Computed values

Compound	Space group	System	Functional	Density of states within about 0.4 eV of the Fermi level [states/eV per atom]
TaW$_{3}$SSe$_{7}$	Cm, no. 8	neutral vacancy on the selenium sublattice (V$_\text{Se}$) (site 3 of 7), supercell size: 24 atoms	rev-vdW-DF2	0.152